First-principles data

TaW3N4 [Pmm2, #25] by BEEF-vdW → DOS within ~0.4 eV of EF 0.456 states/eV per atom
Ir2AuZn4 [Cmmm, #65], Cd on the Zn site (Cd_{Zn}) (11-fold site), on 1 of 16 sublattice sites by HSE06 → DOS within ~0.4 eV of EF 0.222 states/eV per atom
Zr4GeP2 [P21/m, #11], neutral P vacancy (V_{P}), 28-atom simulation cell by r²SCAN+SOC → DOS within ~0.4 eV of EF 0.518 states/eV per atom
Ba2Ir3O8 [C2/m, #12], Cl on the O site (Cl_{O}) (site 2 of 3), on 1 of 16 sublattice sites by vdW-DF (remark: doubtful: the average over energy may be far from the value at the Fermi level itself, and can even change the other way) → DOS within ~0.4 eV of EF 0.416 states/eV per atom
La8SbP3Te4 [R-3m, #166] by LDA → DOS within ~0.4 eV of EF 0.393 states/eV per atom
Sr2Pt3ZnGe4 [P-4m2, #115], Co on the Pt site (Co_{Pt}) (4-fold site), with 6.67% cobalt by HSE06 → DOS within ~0.4 eV of EF 0.337 states/eV per atom
beta-NiMn by LDA → DOS within ~0.4 eV of EF 0.914 states/eV per atom, spin polarization near the Fermi level -34.07 %, maximum site-projected spin moment 3.372 μB
Ca2PdIn [P4/mmm, #123], Pb on the In site (Pb_{In}), on 1 of 8 sublattice sites by mBEEF → DOS within ~0.4 eV of EF 0.488 states/eV per atom
La5Pb3Se [P63/mcm, #193], neutral C interstitial (C_{i}), 36-atom simulation cell by PBEsol → DOS within ~0.4 eV of EF 0.699 states/eV per atom
Cu2Te [C2/m, #12] by mBEEF → DOS within ~0.4 eV of EF 0.226 states/eV per atom
Ta4Pt [I4/m, #87], neutral Ta-on-Pt antisite (Ta_{Pt}), 25-atom simulation cell by rVV10 → DOS within ~0.4 eV of EF 0.785 states/eV per atom
LaNi6Cu6 [C2/m, #12], neutral Ni vacancy (V_{Ni}) (10-fold site), 26-atom simulation cell by LDA → DOS within ~0.4 eV of EF 0.813 states/eV per atom